Computed values

Compound	Space group	Case	Functional	Remark	Result
Ni6BBi2	Fm-3m	+1% uniaxial strain along [110], other dimensions held	DFT (PBEsol)	-	density of electronic states g(E) within roughly 0.2 eV on either side of the Fermi level 0.906 states/eV per atom; ΔE vs. the undeformed cell 0.641 meV per atom; axial stress under uniaxial loading (tensile positive) 1.734 GPa
CaNiPH	P6_3mc	-	DFT (r2SCAN)	-	density of electronic states g(E) within roughly 0.2 eV on either side of the Fermi level 0.776 states/eV per atom
B1 InAs	-	-	DFT (r2SCAN)	-	density of electronic states g(E) within roughly 0.2 eV on either side of the Fermi level 0.543 states/eV per atom; mean magnitude of the group velocity on the Fermi surface 7.924 10⁵ m/s
Ti4CrN4	I4/m	-	DFT (LDA)	-	density of electronic states g(E) within roughly 0.2 eV on either side of the Fermi level 0.414 states/eV per atom; degree of spin polarisation around EF -25.50 %; highest spin moment of any atom 0.597 μB
Ta2MnFeIr2Al2	P-4m2	-	DFT (PBEsol)	-	density of electronic states g(E) within roughly 0.2 eV on either side of the Fermi level 0.226 states/eV per atom; degree of spin polarisation around EF 71.89 %; highest spin moment of any atom 1.181 μB; magneto-crystalline anisotropy energy per atom (positive values indicate an easy axis) -0.041 meV per atom; uniaxial magnetocrystalline anisotropy constant Ku (positive for easy axis) -0.470 MJ/m³; element-resolved orbital moment for the most magnetic element 0.003 μB
Cu3Co	Immm	-	N12	-	density of electronic states g(E) within roughly 0.2 eV on either side of the Fermi level 0.922 states/eV per atom; mean magnitude of the group velocity on the Fermi surface 2.690 10⁵ m/s; degree of spin polarisation around EF -62.30 %; highest spin moment of any atom 1.247 μB
Ni2CuSn	Fm-3m	uniaxial strain ε = +2% along [110]	HSE03	-	density of electronic states g(E) within roughly 0.2 eV on either side of the Fermi level 0.400 states/eV per atom; mean magnitude of the group velocity on the Fermi surface 8.389 10⁵ m/s; ΔE vs. the undeformed cell 1.220 meV per atom; axial stress under uniaxial loading (tensile positive) 1.196 GPa
CsHfCl3	P6_3/mmc	-	hybrid DFT (HSE06)	doubtful	density of electronic states g(E) within roughly 0.2 eV on either side of the Fermi level 0.264 states/eV per atom
Zn6SnSiNF	F-43m	-	DFT (PBEsol)	doubtful	density of electronic states g(E) within roughly 0.2 eV on either side of the Fermi level 0.296 states/eV per atom
YCoIn5	P4/mmm	+0.8% uniaxial strain along [001]	SCAN	-	density of electronic states g(E) within roughly 0.2 eV on either side of the Fermi level 0.324 states/eV per atom
NaZr3O6	Cm	-	DFT (LDA)	-	density of electronic states g(E) within roughly 0.2 eV on either side of the Fermi level 0.341 states/eV per atom
NiAuPd3Ga	P-6m2	-	AM05	-	density of electronic states g(E) within roughly 0.2 eV on either side of the Fermi level 0.581 states/eV per atom
Rh4NiCu	P3m1	-	vdW-DF-cx	-	density of electronic states g(E) within roughly 0.2 eV on either side of the Fermi level 1.508 states/eV per atom; degree of spin polarisation around EF -8.29 %; highest spin moment of any atom 0.742 μB
Ir3Ni3Ge2Si2	Cm	-	vdW-DF3-opt1	-	density of electronic states g(E) within roughly 0.2 eV on either side of the Fermi level 0.581 states/eV per atom
Fe4Pt3	I4/mmm	-	DFT (r2SCAN)	-	density of electronic states g(E) within roughly 0.2 eV on either side of the Fermi level 0.591 states/eV per atom; degree of spin polarisation around EF -53.29 %; highest spin moment of any atom 3.173 μB
LiSc4Co2	R-3m	-	DFT (r2SCAN)	doubtful: it relaxed to a cell whose proportions differ from the given one's by over 8%	density of electronic states g(E) within roughly 0.2 eV on either side of the Fermi level 0.703 states/eV per atom; Voigt–Reuss–Hill shear modulus 23.64 GPa; aggregate Young's modulus Y (VRH) 64.48 GPa; elastic tensor component C11 110.5 GPa; elastic tensor component C12 59.44 GPa; elastic tensor component C13 62.79 GPa